DFT results

With r2SCAN+D3, we obtain for hcp lutetium a Lu spin moment of 0.32 μ_B.